First-principles data

CrTiSbO₆ in #113 / r²SCAN+U / shear modulus: 113 GPa / Young's modulus: 290 GPa
CuGa2AsTe2 in I-4m2 / perturbation theory (r²SCAN) / electronic permittivity, as AMSET was given it: 12.3
InCl2 in Pnna / r²SCANh (remark: without LO-TO splitting) / top optical phonon: 333 cm-1
YB₁₂ in #225 / r²SCAN, quasi-harmonic to first order / mean linear thermal expansion at 300 K by r2SCAN: 3.9 10⁻⁶/K / mean linear thermal expansion from 300 to 1000 K by r2SCAN: 6.4 10⁻⁶/K / mean Grüneisen parameter at 300 K by r2SCAN: 0.95 / thermal pressure coefficient at 300 K by r2SCAN: 2.51 MPa/K; vs observed: linear thermal expansion coefficient = 6.6 10⁻⁶/K (UB12 type, 298 to 873 K)
Cu2ZnSiTe2Se2 in P1, (10-1) surface / r2SCAN meta-GGA / surface energy: 0.38 J/m2
Nb₅Cu₄Si₄ in #87 / r2SCAN meta-GGA / energy of formation: -0.54 eV/atom
TaMoN in #129 / r²SCAN, intrinsic part, bands filled at 300 K / spin Hall conductivity in r2SCAN with the spin along its own flow: 198 ħ/e S/cm / spin Hall conductivity in r2SCAN: -72 ħ/e S/cm
Ba2O(SO4) in C2/m / r²SCAN0 / electronic permittivity: 2.71 / lowest optical vibration at Γ: 47 cm⁻¹ / highest vibration at Γ, with the longitudinal shift: 1250 cm⁻¹
fingerite (Cu₁₁V₆O₂₆) / r²SCAN+U / density: 4.78 g/cm³ / energy above competing phases: 6 meV/atom; vs observed: density = 4.776 g/cm³ (fingerite, from X-ray cell)
AgAlSeS in #9 / r2SCAN meta-GGA / bulk modulus: 63 GPa
MgCd₂Se₂S in #36 / AMSET without the carriers' screening of phonons (r²SCAN's bands fitted to HSE06's, with spin-orbit coupling) / mobility of holes at 900 K by AMSET: 2 cm²/(V s) / peak power factor with holes at 900 K by AMSET: 5.8 μW/(cm K²) / Seebeck coefficient with 10¹⁹ holes per cm³ at 900 K by AMSET: 516 μV/K / peak figure of merit with holes at 900 K for an assumed lattice: 0.41 / mobility of holes at 900 K by AMSET along the second-best axis: 2 cm²/(V s) / rate at which polar phonons scatter holes in the pure crystal at 900 K: 429.0 per ps
CuFeAu₂O₄ in #10 / r²SCAN+U (remark: the magnetic order is undecided) / net moment: 0.00 μB/atom